Computed values

When Cr3MoFeCoB4 (Pm) is calculated with DFT (PBEsol) (remark: doubtful: it includes the strain energy of another functional's geometry), the formation energy is -0.44 eV per atom.
We ran WC on Ca2Pt3O8 (R-3m) and found that its formation energy is -1.54 eV per atom.
When LiCuS (P4_2/mmc) is calculated with r2SCAN meta-GGA, the formation energy is -0.83 eV per atom.
When ZrNbCN (R3m) is calculated with MACE-MPA-0 (machine-learned potential), the formation energy is -1.09 eV per atom.
When Li4ZnCdCl8 (F-43m) is calculated with DFT (PBE), the formation energy is -1.53 eV per atom.
When zinc-blende CuCl (F-43m) is calculated with DFT-LDA (remark: doubtful: it includes the strain energy of another functional's geometry), the formation energy is -0.50 eV per atom. As measured, it has a formation enthalpy of -137.2 kJ/mol (nantokite, 298 K).
When Mn3Co3AsP2 (P-62m) is calculated with DFT (PBE), the formation energy is -0.49 eV per atom.
We ran vdW-DF-cx on an isolated sheet of Mo2SeTe3 (Pmn2_1) (1 layer) (remark: doubtful: it includes the strain energy of another functional's geometry) and found that its formation energy is -0.27 eV per atom.